* triclinic La₃Mo₄O₁₆F (P1̄, triclinic), antisite fluorine on the oxygen sublattice, 2i site at (0.45, 0.83, 0.0): r²SCAN with HSE06 band edges ε(+/0) − E_v 4.00 eV, donor ionization energy (+/0) 1.09 eV, acceptor ionization energy (0/−) 4.65 eV, E_c − ε(0/−) 0.44 eV